DFT results

r²SCAN predicts that O incorporated on the N sublattice (O$_{\mathrm{N}}$) (site 1 of 3) in NaC$_4$N$_3$ in P$\bar{1}$ (1 in 18) has a net spin moment of the cell of 1 μB and a largest spin moment on one atom of 0.201 μB.
r²SCAN gives Cd incorporated on the Sn sublattice (Cd$_{\mathrm{Sn}}$) in Heusler SnCo$_2$Mn (25% Cd) a density of states within about 0.4 eV of the Fermi level of 0.678 states/eV per atom, a spin polarisation near the Fermi level of -15.73 %, a net spin moment of the cell of 20.82 μB and a largest spin moment on one atom of 3.278 μB.
GGA-PBEsol gives Mo2GaC in R3m a density of states within about 0.4 eV of the Fermi level of 0.557 states/eV per atom.
GGA-PBEsol predicts that Co$_4$Nb$_2$V$_3$Hf$_3$ in I4/mmm has a net moment of 0.2 μB/atom.
GGA-PBEsol gives a neutral vacancy on the Ru sublattice (V$_{\mathrm{Ru}}$) (site 4 of 4) in Al$_6$NiIrRu$_4$ in P4mm (48-atom cell) a density of states within about 0.4 eV of the Fermi level of 0.522 states/eV per atom.
GGA-PBEsol predicts that a neutral Zr-on-Ag antisite defect (Zr$_{\mathrm{Ag}}$) in AgZr$_4$ in I4/mmm (25-atom cell) has a density of states within about 0.4 eV of the Fermi level of 1.164 states/eV per atom.
AM05 predicts that MnIn in P4/mmm has a density of states within about 0.4 eV of the Fermi level of 0.706 states/eV per atom, a spin polarisation near the Fermi level of -29.34 % and a largest spin moment on one atom of 2.796 μB.
LDA predicts that the (11-20) surface of delta-Pd2Al3 in P-3m1 (6.3 Å film) (remark: doubtful: it includes the strain energy of another functional's geometry) has a surface energy of 1.6 J/m2.